{"formula": "Nb on Mo's site beside N on S's site in free-standing monolayer 2H-MoS2", "xc": "rev-vdW-DF2", "remark": "not checked against measurements", "binding energy for neutral defects (positive if bound) [eV]": 0.47}